Computed values

| Crystal | System | Theory | Remark | Result |
|---|---|---|---|---|
| cyclo[CCH2CH2CHCHCHCH2CH](ads) + O(ads) → cyclo[CCH2CH2CCHCH2CHCH](ads) + OH(ads) on Ir(100) | - | optB88-vdW//rev-vdW-DF2 | not checked against measurements | reaction energy at infinite separation of the adsorbed species -0.17 eV |
| otherwise H-covered InN(0001) | reaction GaCl(g) + NH2* → NH(GaHCl)* (insertion in a surface bond) at a surface In atom, H on three top atoms in four, a neighbouring In bears H, 1.30 nm² cell | rev-vdW-DF2//r2SCAN+rVV10 | not checked against measurements; other bonds change too; the surface rearranged as it relaxed | reaction energy with the separated reactants as the zero of energy, to the product -0.70 eV |
| reaction Al(CH3CH(CH2)CH3)2(dmap)* → Al(CH3CH(CH2)CH3)(dmap)* + CH3CH(CH2)CH3* on Al-terminated Ni2Al3(10-11) | dmap: 1-dimethylamino-2-propoxide | rev-vdW-DF2 | this method puts whole depositions too far uphill | reaction energy at infinite separation of the adsorbed species -0.77 eV |
| the reaction SiN(CH3)2* → N(CH3)2* + Si* on Ru/Si-terminated CsCl-type RuSi(110) precovered with 14.4 Si per nm² | 0.97 nm² cell | optB88-vdW//rev-vdW-DF2 | not checked against measurements; the surface itself rearranges; an adsorbed state may be short-lived | reaction energy at infinite separation of the adsorbed species 0.02 eV |
| reaction Co(CO)2* → Co(CO)* + CO* on Al/Co-terminated CoAl(110) precovered with 6.6 CO per nm² | supercell area of 0.91 nm² | RPBE//rev-vdW-DF2 | this method puts whole depositions too far uphill; the program warned about an electronic state; the layer rearranges into a higher form than its reference, and a lower one may exist | reaction energy at infinite separation of the adsorbed species -0.07 eV |
| the reaction H2* → 2 H* on Rh(100) | - | RPBE//rev-vdW-DF2 | not checked against measurements | reaction energy at infinite separation of the adsorbed species -0.80 eV |
| amorphous Si2N2O terminated with 1.7 NH2, 3.4 OH and 3.4 NH groups per nm² | etch step (*NH)2(*O)Si(OH) + HCl(g) → (*NH)2(*O)SiCl + H2O(g) (HCl replacing OH), Si center, neighbors before reaction O (1.62 Å), O (1.66 Å), N (1.70 Å) and N (1.73 Å), scission of the 1.62 Å bond, 1.18 nm² cell | HSE06-D3(BJ)//r2SCAN+rVV10 | not checked against measurements; its edge-sharing tetrahedra may be unusually reactive; one patch of a glass that a learned potential made; one site of one small amorphous model; the surface is metastable, as it has a lower form | reaction energy from separated reactants to separated products 0.14 eV; reaction energy ΔEr (free reactants to adsorbed products, desorption excluded) -0.26 eV; E_des of the gaseous product 0.40 eV |
| amorphous Si:H at 10 at.% H concentration (cell composition H12Si108) | reaction Si-Si + CH3OH → Si-OCH3 + H-Si of one molecule with one Si-Si bond, at one 2.43 Å bond picked for a low product, with the attacked Si bonded to 4 Si, and the leaving Si to 4 Si at angles of 62°, 91° and 119° to the bond | r2SCAN+rVV10 | this method missed its lab check on reaction energies; a learned potential made the glass; some cells of the glass have a lower form | E(product) − E(empty glass) − E(free molecule) -1.33 eV |
| bond cleavage in adsorbed SiBr2I yielding SiBr2* + I* on the Mo/Si termination of tetragonal MoSi2(110) | - | rev-vdW-DF2 | not checked against measurements | reaction energy at infinite separation of the adsorbed species -0.31 eV |
| SiH3CH3(a) → SiH2CH3(a) + H(a) on Si-terminated Mo3Si(110) predosed to a coverage of 5.9 I atoms/nm² | supercell area of 1.35 nm² | optB88-vdW//rev-vdW-DF2 | not checked against measurements | reaction energy at infinite separation of the adsorbed species 0.50 eV |
| x = 1.75 composition of a-SiOₓ modeled by Si40O70 | reaction Si-Si + HCl → Si-Cl + H-Si of one molecule with one Si-Si bond, for one 2.38 Å bond taken as typical, between an attacked Si with 3 O and 1 Si nearest neighbours and a leaving Si with 3 O and 1 Si at 107°, 108° and 118° to the bond | PBE0-D3(BJ) on r2SCAN+rVV10 geometries | the same calculation in r2SCAN+rVV10 missed its lab check on reaction energies; the glass is a bond-switching model | E(product) − E(empty glass) − E(free molecule) 0.20 eV |
| step WCl5* + Si* → WCl4* + SiCl* on Si-terminated tetragonal WSi2(112) at a pre-existing Si coverage of 14.5 per nm² | supercell area of 1.24 nm² | RPBE//rev-vdW-DF2 | this method puts whole depositions too far uphill; the surface itself rearranges; an adsorbed state may be short-lived; the layer rearranges into a lower form than its reference; the search may have missed a lower arrangement of the layer | reaction energy at infinite separation of the adsorbed species -0.99 eV |
| surface reaction Si3H8(a) → SiH3SiH2SiH2(a) + H(a) on the Si termination of TaSi2(10-12) in the presence of 11.8 preadsorbed Si atoms per nm² | supercell area of 1.53 nm² | rev-vdW-DF2 | not checked against measurements | reaction energy at infinite separation of the adsorbed species -1.15 eV |
| CH3C(CH2)NCH2(ads) → CH3C(CH2)NCH(ads) + H(ads) on NiSi(010) (Ni/Si termination, b < a < c) | - | RPBE//rev-vdW-DF2 | not checked against measurements | reaction energy at infinite separation of the adsorbed species 0.69 eV |
| dissociation of adsorbed SiHI2 into adsorbed SiHI and I on the Co/Si-terminated CoSi2(110) surface | - | r2SCAN+rVV10//rev-vdW-DF2 | not checked against measurements | reaction energy at infinite separation of the adsorbed species -0.37 eV |
| Cl elimination from adsorbed SiCl2OCH3 to adsorbed SiClOCH3 on Si-terminated ZrSi2(021) (lattice axes c < a < b) | - | r2SCAN+rVV10//rev-vdW-DF2 | not checked against measurements | reaction energy at infinite separation of the adsorbed species -0.33 eV |